DFT results

Q: What does DFT (PBE) give for NaHF₂ (sodium bifluoride) in R-3m, no. 166?
A: The shear modulus G is 11.1 GPa and the modulus of elasticity in tension is 30 GPa.

Q: What does r2SCAN+rVV10 give for TlSbO₂ in C2/c, no. 15?
A: The shear modulus G is 17 GPa and the modulus of elasticity in tension is 42 GPa.

Task: estimate the DFT (r2SCAN) result for EuPdPt in Imma.
Answer: shear modulus G 49 GPa and modulus of elasticity in tension 129 GPa

Task: estimate the r2SCAN+rVV10 result for ScY₂H₃Te₃ in P-62m, no. 189.
Answer: shear modulus G 57 GPa and modulus of elasticity in tension 138 GPa

Task: estimate the DFT (r2SCAN) result for CoFeTiGe in P4/nmm, no. 129 (no spin).
Answer: shear modulus G 97 GPa and modulus of elasticity in tension 255 GPa

Task: estimate the DFT (r2SCAN) result for ScPtSi in Pnma.
Answer: shear modulus G 67 GPa and modulus of elasticity in tension 177 GPa

Task: estimate the DFT (r2SCAN) result for VTh₂S₅ in C2/c, no. 15.
Answer: shear modulus G 42 GPa and modulus of elasticity in tension 109 GPa

Q: What does DFT (r2SCAN) give for CdAu₂Gd₂ in P4/mbm, no. 127?
A: The shear modulus G is 29 GPa and the modulus of elasticity in tension is 79 GPa.

Task: estimate the r2SCAN+U result for Al2VBO6 in Pnma.
Answer: shear modulus G 137 GPa and modulus of elasticity in tension 342 GPa

Task: estimate the DFT (PBE) result for ZrB (zirconium monoboride) in Pmmm, no. 47.
Answer: shear modulus G 121.2 GPa and modulus of elasticity in tension 290 GPa

Task: estimate the DFT (PBE) result for ZrLuNS in R3m, no. 160.
Answer: shear modulus G 103 GPa and modulus of elasticity in tension 252 GPa

Task: estimate the DFT (r2SCAN) result for NiTeO₄ in P2₁/c, no. 14.
Answer: shear modulus G 94 GPa and modulus of elasticity in tension 237 GPa

In the lab, Ti2O3 (R-3c) shows a shear modulus of 94.5 GPa.
Q: What does DFT (PBE) give for Th2S3-type Ti2O3 in Pnma?
A: The shear modulus G is 145 GPa and the modulus of elasticity in tension is 360 GPa.

Q: What does r2SCAN+rVV10 give for cubic K3Sb in Fm-3m?
A: The shear modulus G is 9 GPa and the modulus of elasticity in tension is 22 GPa.

Task: estimate the DFT (r2SCAN) result for In₃Au₂CuMg₃ in P-62m, no. 189.
Answer: shear modulus G 32 GPa and modulus of elasticity in tension 83 GPa

Q: What does r2SCAN+rVV10 give for LiTm(TeO3)2 in R3?
A: The shear modulus G is 21.1 GPa and the modulus of elasticity in tension is 52 GPa.